Simulation summary

| crystal | case | method | WBI(Au–N_amine) | Wiberg bond index (WBI) of the Au–water bond |
|---|---|---|---|---|
| [Au(C2H8N2)(H2O)2]³⁺(aq) | square planar, singlet, ligand bound by 2 amine N; ligand, in any protonation state: ethylenediamine | ωB97M-V/SMD//B3LYP-D4 with no outer waters | 0.54 | 0.30 |